Simulation summary

* SiO2 on 3C-SiC(001), O atom (bonded to 2 Si at 1.61 Å with an angle of 139°; 5.4 Å into the amorphous SiO2 from the interface) in a stack: r²SCAN ΔSCF on HSE06 geometries (remark: atoms' shifts narrowly missed their lab check; one small model of the interface) E_B − ⟨E_B⟩ for O 1s (average taken inside the amorphous SiO₂) -0.15 eV
* amorphous 3:1:1 indium-gallium-zinc oxide, O atom (neighbours Zn at 1.96 Å (which has 4 O), Zn at 2.05 Å (4 O), In at 2.15 Å (6 O), In at 2.21 Å (6 O)), defect-free quenched configuration #5: LAK ΔSCF on r²SCAN geometries (remark: not checked against measurements; a learned potential made the glass) ΔBE(O 1s) relative to the O mean in the defect-free film -0.48 eV
* amorphous ternary oxide containing gallium and zinc in a mole ratio of 1 to 5, O atom (neighbours Ga at 1.79 Å (which has 4 O), Zn at 1.91 Å (4 O), Zn at 1.93 Å (4 O); 2.53 Å from the defect) at interstitial H (charge -1; as H on metal; nearest metals Zn at 1.6 Å, Zn at 1.7 Å, Zn at 2.5 Å, Zn at 3.0 Å and Ga at 3.0 Å): r²SCAN ΔSCF (remark: not checked against measurements; a learned potential made the glass; usually not the lowest form at this charge; includes a lasting rearrangement of the glass; without the cell's charged background, about 0.2 eV higher per unit of positive charge) ΔBE(O 1s) relative to the O mean in the defect-free film -0.56 eV
* amorphous In2O3, O atom (neighbours In at 2.09 Å (which has 6 O), In at 2.12 Å (6 O), In at 2.19 Å (5 O); 3.82 Å from the defect) at interstitial H (charge -1; as H on metal; nearest metals In at 1.9 Å, In at 2.1 Å, In at 2.9 Å, In at 3.3 Å and In at 3.4 Å): HSE06 ΔSCF on r²SCAN geometries (remark: not checked against measurements; a learned potential made the glass; usually not the lowest form at this charge; without the cell's charged background, about 0.2 eV higher per unit of positive charge) ΔBE(O 1s) relative to the O mean in the defect-free film -0.71 eV
* amorphous In-Ga-Zn oxide (In:Ga:Zn = 2:1:2), O atom (neighbours Ga at 1.91 Å (which has 4 O), Zn at 2.02 Å (4 O), Zn at 2.15 Å (4 O), In at 2.18 Å (5 O); 2.38 Å from the defect) at an O vacancy (charge +2; the missing O was bonded to 1 In, 1 Ga and 2 Zn; nearest metals Ga at 2.1 Å, Zn at 2.4 Å, In at 2.6 Å, Zn at 2.8 Å and In at 3.1 Å): r²SCAN ΔSCF (remark: not checked against measurements; a learned potential made the glass; includes a lasting rearrangement of the glass; without the cell's charged background, about 0.2 eV higher per unit of positive charge) ΔBE(O 1s) relative to the O mean in the defect-free film 1.08 eV
* amorphous HfO2 on amorphous InGaZnO4, O atom (bonded to 1 Ga at 1.84 Å and 2 In at 2.11 to 2.26 Å; 1.5 Å from the defect's centre; 5.0 Å into the amorphous InGaZnO4 from the interface) at interstitial H (charge +1; 4.0 Å into the amorphous InGaZnO4 from the interface) in a stack: PBEsol ΔSCF on HSE06 geometries (remark: atoms' shifts narrowly missed their lab check; one small model of the interface) O 1s binding energy shift with respect to the same atom without the defect 0.54 eV, initial-state contribution to the O 1s core-level shift relative to the same atom without the defect 0.53 eV, final-state relaxation contribution to the O 1s BE shift vs. the same atom with no defect 0.01 eV
* (001)-oriented monoclinic HfO₂ on amorphous SiO₂, O atom (bonded to 4 Hf at 2.17 to 2.24 Å; 3.1 Å from the defect's centre; 2.6 Å into the monoclinic HfO2 from the interface) at an O vacancy (charge -1; spin moment 1 μB; 0.8 Å into the monoclinic HfO2 from the interface) in a stack: HSE06 ΔSCF (remark: atoms' shifts narrowly missed their lab check; one small model of the interface; the mean of any spin-split line) O 1s CLS vs. the average BE in the defect-free m-HfO₂ interior -0.28 eV
* amorphous HfO2 on amorphous Al2O3, O atom (bonded to 3 Al at 1.74 to 2.01 Å; 4.7 Å from the defect's centre; 2.5 Å into the amorphous Al2O3 from the interface) at an O vacancy (charge 0; 0.1 Å into the amorphous Al2O3 from the interface) in a stack: r²SCAN ΔSCF on HSE06 geometries (remark: atoms' shifts narrowly missed their lab check; one small model of the interface; a lower structure may be missing) O 1s binding energy shift with respect to the same atom without the defect -0.02 eV